Li2TaPO6 in R3 by PW91 → calculated smallest direct gap 3.911 eV
CdHgTe2 in P3m1 by hybrid DFT (HSE06) → calculated smallest direct gap 0.303 eV